crystal; theory; remark; harmonic-oscillator adsorption free energy at 10 Pa, 200 °C [eV]; harmonic-oscillator adsorption free energy at 10 Pa, 300 °C [eV]; harmonic-oscillator adsorption free energy at 10 Pa, 400 °C [eV]
Al(N(CH3)2)2Cl adsorbed on Al/Ru-terminated RuAl(110); optB88-vdW//rev-vdW-DF2; the same calculation in rev-vdW-DF2 missed its lab check on binding energies; -1.42; -1.10; -0.79